Calculated properties

## α-cristobalite SiO2(101) with 4.9 single silanols per nm², band of the umbrella of CH3 bonded to Si (3 modes per cell) at the reacting site before the step O-SiMe3* + AlMe2(OiPr) → O-AlMe(OiPr)* + SiMe4 (earlier: SiMe3(NMe2) binds at O-H and loses NMe2 as HNMe2), 1.6 nm² cell
PBEsol results
remark: not checked against measurements; rough, from few k-points
total in-plane IR intensity per cell (both components added): 100 km/mol

## otherwise H-covered Si(001)-2×1, band of the rock of CH3 bonded to Si (2 modes per cell) at the reacting site after the step SiH3CH3(g) → SiH3* + CH3* (at the two atoms of one dimer (bare Si and bare Si)), 2.4 nm² cell
r²SCAN+rVV10 results
remark: not checked against measurements; the product may have lower forms
infrared intensity per cell for polarization perpendicular to the surface: 0.2 km/mol